DFT results

crystal  system  functional  remark  molecular adsorption energy (negative if bound) [eV]
clean copper (111) surface  H2O adsorbed on a full inhibitor layer of CF3COOH (bound by CF3COOH → C2O2F3* + ½ H2; 6.1 per nm²), surface cell area 1.48 nm²  optB88-vdW//r2SCAN+rVV10  r2SCAN+rVV10 missed its lab check on layers' densities and losses; includes a rearrangement of the surface  -0.75